Simulation summary

Within r2SCAN ΔSCF, a Hf atom (bonded to 7 O at 2.01 to 2.81 Å; 3.1 Å into the monoclinic HfO2(010) from the electrode's outer plane) in a stack of MIM structure with a monoclinic HfO2(010) dielectric, TiN(001) electrodes and 7.5 × 10¹⁴ cm⁻² of excess O (remark: atoms' shifts narrowly missed their lab check; one small model of the interface; the oxide's binding energies are probably too high) is found to have a difference of the Hf 4f binding energy from that of gaseous HfF4 (the solid's counted from the Fermi level, and the gas's from the vacuum level) of -8.78 eV.